Calculated properties

compound  system  method  remark  result
InGaZnO₄ in the amorphous state  Ga atom (bonded to 4 O; 3.92 Å from the defect) at interstitial H (charge -1; as H on metal; nearest metals Zn at 1.8 Å, Ga at 1.8 Å, In at 2.1 Å, In at 2.7 Å and Zn at 3.1 Å)  LAK on r2SCAN geometries  such values missed their lab check; a learned potential made the glass; usually not the lowest form at this charge  quadrupole interaction constant C_Q of the ⁷¹Ga nucleus -11.2 MHz
amorphous SiO₂ with 4.1 OH/nm²  reaction O-[C4H12NSi]* + Hf(OtBu)4 → O-Hf(OtBu)3* + [C4H12NSi]OtBu (Hf(OtBu)4 = tetrakis(tert-butoxo)hafnium) at a full inhibitor layer of bis(dimethylamino)dimethylsilane (bound by SiMe2(NMe2)2 + H* → SiC4H12N* + C2H7N; 2.1 per nm²), less one molecule per cell,, A = 1.45 nm² per cell  HSE06-D3(BJ)//r2SCAN+rVV10  not checked against measurements; one patch of a glass that a learned potential made; the reference layer relaxed to a lower form; the slab has a lower form  E(adsorbed products) − E(separated reactants) -0.04 eV; ΔE_rxn (separated reactants → separated products) 0.18 eV
ferroelectric orthorhombic HfO₂  (C_O + Vac_O) complex, charge state -1, total spin 1/2, O sites with CN = 3 (avg. O–Hf 2.10 Å) and CN = 4 (avg. 2.18 Å), point group ≈ C1  r2SCAN on HSE06 geometries  this charge is never the stable one; the electron may be partly the host's own  summed spin population Σρ(C) 0.07 electrons; summed spin population Σρ(Hf) 0.63 electrons; summed spin population Σρ(O) 0.30 electrons
0.25 ML O(hcp)/Ru(0001)-(2×2)  Cl atom (bonded to 3 Ru of the surface; one of 2 alike) of reacted Cl2 (split into 2 × Cl (on Ru)), surface concentration Γ = 0.99 nm⁻²  RPBE ΔSCF on r2SCAN+rVV10 geometries  not checked against measurements; other products may be lower  Cl 2p3/2 core-level shift vs. Cl-bonded Cl in gaseous Cl₂ (adsorbate-free surface work function added to the binding energy) -4.22 eV
the reaction MoOCl4* → MoOCl3* + Cl* on Mo(110) precovered with 23.2 B per nm²  1.12 nm² cell  RPBE//rev-vdW-DF2  this method puts whole depositions too far uphill; an adsorbed state may be short-lived  reaction energy with each species adsorbed separately -1.46 eV
silicon (100)-(2×1) with a single chlorine on each dimer atom, after 6.8 Cl per nm² are replaced by fluorine  reaction Cl(surface) + 1/2 F2(g) → F(surface) + 1/2 Cl2(g), surface area of 1.18 nm² per cell  RPBE//r2SCAN+rVV10  r2SCAN+rVV10 missed its lab check on metals  mean ΔE_rxn from zero up to this coverage -2.02 eV
the aqueous reaction SiF2(SiH3)2 + H2O2 → SiF2(SiH3)(OSiH3) + H2O  undissociated molecules at 1 mol/L in pure water, no explicit solvent  LC-ωPBE-D3(BJ)/SMD//B3LYP-D4  checked against only a few measurements  reaction Gibbs energy ΔrG at 25 °C -538.9 kJ/mol